Simulation summary

When AlZrHf2 (Pmm2) is calculated with SevenNet-0 (machine-learned potential), the energy of mixing from HfZr and HfAl in the P-6m2 structure is -64.44 meV/atom.